Bi2Sc3ZrLa4Sb2 (space group C2, no. 5) by HSEsol (remark: doubtful: the cell and its end members may not have kept one structure) → formation energy referenced to the I4mm phases of La2Sc2BiSb and La2Zr2BiSb 7.791 meV per atom